According to N12, Cd2OSe in Cmc21 has an average DOS within approximately ±0.2 eV of the Fermi level of 0.066 states/eV per atom.
At the r²SCAN level, the (001) surface of Au2Cu3Al2 in C2/m (18.9 Å film) shows an average DOS within approximately ±0.2 eV of the Fermi level of 0.307 states/eV per atom.
At the HSE06 level, a (010)-oriented surface of Sn3Ge5C2 in No. 44 (7.7 Å thick film) shows an average DOS within approximately ±0.2 eV of the Fermi level of 0.241 states/eV per atom.
At the LDA level, the Ca-Ag-Ga compound Ca4Ag2Ga in No. 166 shows an average DOS within approximately ±0.2 eV of the Fermi level of 0.551 states/eV per atom.
At the PBEsol level, a (10-10)-oriented surface of Sr3AuIn3Ge2 (strontium gold indium germanide) in No. 189 (13.0 Å thick film) shows an average DOS within approximately ±0.2 eV of the Fermi level of 0.429 states/eV per atom.
According to MGGAC, the Mg-Hf-Zr-Pd compound MgHfZrPd in No. 99 has an average DOS within approximately ±0.2 eV of the Fermi level of 0.505 states/eV per atom and an average v_F of 4.970 10⁵ m/s.
According to r²SCAN, the (110) surface of HfTiCu in I4mm (10.7 Å film) has an average DOS within approximately ±0.2 eV of the Fermi level of 1.014 states/eV per atom.
According to HSE12, Y3CuZn2 in P4/mmm has an average DOS within approximately ±0.2 eV of the Fermi level of 0.552 states/eV per atom.
At the HSE06 level, the Mo-Rh-Zn compound MoRh3Zn2 in No. 123 shows an average DOS within approximately ±0.2 eV of the Fermi level of 0.448 states/eV per atom.
At the vdW-DF3-opt2 level, a (100)-oriented surface of Y-Pd-Bi compound YPdBi2 in No. 129 (4.6 Å thick film) (remark: doubtful) shows an average DOS within approximately ±0.2 eV of the Fermi level of 0.611 states/eV per atom.
According to HSE06, ZrRuIn in Cmcm has an average DOS within approximately ±0.2 eV of the Fermi level of 0.530 states/eV per atom.
At the HSE06 level, a (101)-oriented surface of Co-Pd-Al compound Co4PdAl5 in No. 123 (8.3 Å thick film) shows an average DOS within approximately ±0.2 eV of the Fermi level of 0.235 states/eV per atom, a spin polarization near the Fermi level of 19.53 % and a largest local magnetic moment (spin contribution) of 2.042 μ_B.
At the HSE06 level, a (100)-oriented surface of Au-Cu-Sn compound Au2Cu2Sn in No. 127 (13.8 Å thick film) shows an average DOS within approximately ±0.2 eV of the Fermi level of 0.263 states/eV per atom.
According to MGGAC, a (110)-oriented surface of V-Mo compound V3Mo in No. 225 (8.5 Å thick film) has an average DOS within approximately ±0.2 eV of the Fermi level of 1.132 states/eV per atom.
At the WC level, a (110)-oriented slab of Mn-Au-Cu compound MnAu8Cu2 (thickness ≈ 8 Å, indices referred to the ordered cell, Ag substituted for the outermost Au) shows an average DOS within approximately ±0.2 eV of the Fermi level of 0.355 states/eV per atom and a largest local magnetic moment (spin contribution) of 4.138 μ_B.
According to r²SCAN, a (010) film of Fe2C (about 10 Å thick, with Mn for the outermost Fe) has an average DOS within approximately ±0.2 eV of the Fermi level of 0.495 states/eV per atom, a spin polarization near the Fermi level of -19.72 % and a largest local magnetic moment (spin contribution) of 3.879 μ_B.
According to TM, a (100)-oriented surface of Hf2TiN3 (hafnium titanium nitride) in No. 11 (5.4 Å thick film) has an average DOS within approximately ±0.2 eV of the Fermi level of 0.416 states/eV per atom.
At the HSE06 level, a (100)-oriented surface of AgSn5Sb4 (silver tin antimonide) in No. 139 (6.0 Å thick film) shows an average DOS within approximately ±0.2 eV of the Fermi level of 0.296 states/eV per atom.
At the HSE06 level, a (001)-oriented surface of Y3Te2S2 in No. 12 (14.4 Å thick film) shows an average DOS within approximately ±0.2 eV of the Fermi level of 0.226 states/eV per atom.
According to HSE06, a (001)-oriented surface of Rh-Ni compound Rh5Ni4 in No. 139 (7.3 Å thick film) has an average DOS within approximately ±0.2 eV of the Fermi level of 0.351 states/eV per atom, a spin polarization near the Fermi level of -8.18 % and a largest local magnetic moment (spin contribution) of 1.271 μ_B.
At the r²SCAN level, a (100)-oriented surface of RuN2 (ruthenium nitride) in No. 58 (8.1 Å thick film) shows an average DOS within approximately ±0.2 eV of the Fermi level of 0.447 states/eV per atom.
At the r²SCAN+D3(BJ) level, HfZrN2 (hafnium zirconium nitride) in No. 59 shows an average DOS within approximately ±0.2 eV of the Fermi level of 0.262 states/eV per atom.
According to r²SCAN+SOC, the (100) surface of HfZrTa2Si2 in I4mm (7.6 Å film) has an average DOS within approximately ±0.2 eV of the Fermi level of 0.896 states/eV per atom.
According to HSE06, a (101)-oriented surface of HfCuGe2 (hafnium copper germanide) in No. 129 (3.5 Å thick film) has an average DOS within approximately ±0.2 eV of the Fermi level of 0.405 states/eV per atom.